Task: estimate the r2SCAN+SOC result for a neutral Pd vacancy (next to 2 Ag, 8 Pd and 2 Pt) in PtPd$_6$Ag [P4/mmm] (32-atom supercell, referenced to the pure elements) (remark: doubtful: it includes the strain energy of another functional's geometry).
Answer: formation energy 1.26 eV

Task: estimate the r2SCAN+SOC result for a neutral Mg vacancy (site 1 of 4) in Mg$_9$In$_2$Al [P4/mmm] (48-atom supercell, referenced to the pure elements) (remark: doubtful: it includes the strain energy of another functional's geometry).
Answer: formation energy 0.84 eV

Task: estimate the SevenNet-0 (machine-learned potential) result for a neutral Sn vacancy in CaZnSn [F$\bar{4}$3m] (24-atom supercell, referenced to the pure elements).
Answer: formation energy 1.80 eV

Task: estimate the r²SCAN result for a neutral N interstitial in Sc$_8$CN$_3$S$_3$ [R$\bar{3}$m] (30-atom supercell, referenced to the pure elements).
Answer: formation energy -3.19 eV

Task: estimate the PBEsol result for a neutral Ni vacancy (site 2 of 3) in VNi$_5$ [Cmmm] (Ni-rich environment, 36 atoms per supercell).
Answer: formation energy 1.84 eV

Q: What does PBEsol give for a neutral Pb interstitial in Pb$_4$S$_2$SeTe [C2] (32-atom supercell, referenced to the pure elements)?
A: The formation energy is 1.98 eV.

Q: What does HSE06 give for a neutral La-on-Mg antisite in Mg3La3PdAu2 [P31m] (54-atom cell, from the pure elements) (remark: doubtful: it includes the strain energy of another functional's geometry)?
A: The formation energy is 0.66 eV.

Q: What does r²SCAN give for a neutral Ti vacancy in TiIn$_3$ [I4/mmm] (Ti-rich environment, 36 atoms per supercell)?
A: The formation energy is 0.87 eV.

Q: What does r2SCAN+D3(BJ)-ATM give for a neutral In vacancy (site 1 of 8) in In$_8$P$_4$As$_3$Sb [P3m1] (48-atom supercell, referenced to the pure elements)?
A: The formation energy is 4.45 eV.

Task: estimate the r²SCAN result for a neutral Cu interstitial in CuAlSnSe$_4$ [Imma] (28-atom supercell, referenced to the pure elements).
Answer: formation energy 0.59 eV

Task: estimate the r2SCAN-L result for a neutral Zn interstitial in Ca$_3$ZnAl$_3$Sn$_2$ [P31m] (27-atom supercell, referenced to the pure elements) (remark: doubtful: it includes the strain energy of another functional's geometry).
Answer: formation energy 1.57 eV

Q: What does vdW-DF-cx give for a neutral Sr vacancy (site 2 of 2) in Sr$_5$Cu$_2$O$_8$ [I4/mmm] (45-atom supercell, referenced to the pure elements) (remark: doubtful: it includes the strain energy of another functional's geometry)?
A: The formation energy is 7.55 eV.

Q: What does TM give for a neutral In_Rh center in InNiRh2B [No. 123] (30-atom supercell, referenced to the pure elements) (remark: doubtful: it includes the strain energy of another functional's geometry)?
A: The formation energy is 2.82 eV.

Q: What does TM give for a neutral Li interstitial defect in manganese(IV) oxide [Pnnm] (24-atom supercell, referenced to the pure elements) (remark: doubtful: it includes the strain energy of another functional's geometry)?
A: The formation energy is -1.93 eV.

Q: What does r2SCAN+D3(BJ) give for a neutral Se interstitial in Hf$_3$TiSe$_8$ [R$\bar{3}$m] (24-atom supercell, referenced to the pure elements) (remark: doubtful: the cell, or its vacuum, may be too small for this result)?
A: The formation energy is 1.56 eV.

Q: What does r²SCAN give for a neutral Sr vacancy (14-fold site) in Sr$_3$Ga$_8$ [P$\bar{1}$] (Ga-rich environment, 44 atoms per supercell)?
A: The formation energy is 1.22 eV.

Q: What does r²SCAN give for a neutral Zn-on-Ru antisite in Sc4RuZn [P4/mmm] (24-atom cell, from the pure elements)?
A: The formation energy is 0.76 eV.

Task: estimate the PBEsol result for a neutral Nb interstitial in Nb$_{10}$Sn$_7$ [P$\bar{3}$1m] (Sn-rich environment, 34 atoms per supercell).
Answer: formation energy 0.48 eV

Task: estimate the HSE06 result for a neutral W vacancy in WCr4Al [F-43m] (24-atom cell, from the pure elements) (remark: doubtful: it includes the strain energy of another functional's geometry).
Answer: formation energy 5.25 eV

Task: estimate the LDA result for a neutral Ni vacancy in HfPtNi4 [F-43m] (24-atom cell, from the pure elements) (remark: doubtful: it includes the strain energy of another functional's geometry).
Answer: formation energy 1.87 eV

Q: What does PBEsol give for a neutral Sc vacancy in YSc$_2$N [R$\bar{3}$m] (36-atom supercell, referenced to the pure elements)?
A: The formation energy is 3.05 eV.

Task: estimate the SCAN+rVV10 result for a neutral Sn interstitial in ZrTi$_2$SnS$_8$ [P2/m] (24-atom supercell, referenced to the pure elements) (remark: doubtful: it includes the strain energy of another functional's geometry).
Answer: formation energy 0.80 eV

Task: estimate the r²SCAN result for a neutral Nb-on-Ta antisite in TaNb7 [I4/mmm] (32-atom cell, Ta-rich).
Answer: formation energy -0.02 eV

Task: estimate the r²SCAN result for a neutral Pt vacancy (site 3 of 3) in La$_2$YPt$_4$Ga$_3$ [C222] (30-atom supercell, referenced to the pure elements) (remark: doubtful: it includes the strain energy of another functional's geometry).
Answer: formation energy 2.56 eV

Q: What does r²SCAN give for a neutral Zn vacancy (site 3 of 4) in CdZnO$_2$ [Cm] (32-atom supercell, referenced to the pure elements)?
A: The formation energy is 5.74 eV.

Task: estimate the r²SCAN result for a neutral Te vacancy in RbSbTe$_2$ [R$\bar{3}$m] (28-atom supercell, referenced to the pure elements).
Answer: formation energy 2.04 eV

Task: estimate the r2SCAN+SOC result for a neutral Cu vacancy (16-fold site) in LaCu$_5$ [F$\bar{4}$3m] (La-rich environment, 24 atoms per supercell) (remark: doubtful: it includes the strain energy of another functional's geometry).
Answer: formation energy 0.64 eV

Task: estimate the HSE06 result for a neutral Sb-on-Ga antisite in GaAl5Sb6 [R3] (48-atom cell, from the pure elements).
Answer: formation energy 1.94 eV

Q: What does r2SCAN+rVV10 give for a neutral Zr vacancy (site 1 of 2) in Zr3Cr2N5 [C2/m] (30-atom cell, from the pure elements)?
A: The formation energy is 2.25 eV.

Q: What does PBEsol give for neutral antisite Cd on the Hg sublattice (site 3 of 3) in Cd$_4$Hg$_3$Te$_7$ [P1] (28-atom supercell, referenced to the pure elements)?
A: The formation energy is -0.47 eV.

Task: estimate the PET-OMAD-S (machine-learned potential) result for neutral antisite Zn on the Sn sublattice in Nb$_4$ZnSnC$_2$ [P$\bar{6}$m2] (32-atom supercell, referenced to the pure elements).
Answer: formation energy -0.04 eV

Task: estimate the SevenNet-l3i5 (machine-learned potential) result for neutral antisite In on the Cu sublattice in copper indium ditelluride [R3m] (28-atom supercell, referenced to the pure elements).
Answer: formation energy -0.14 eV